Formula & Space group & Method & Remark & Formation energy referenced to the R3c phases of YInSe₃ and YInS₃ [meV atom⁻¹] \\
\hline
ordered YInSe₁.₅S₁.₅ & P1, triclinic & HSE06 & doubtful: it includes the strain energy of another functional's geometry & 3.170 \\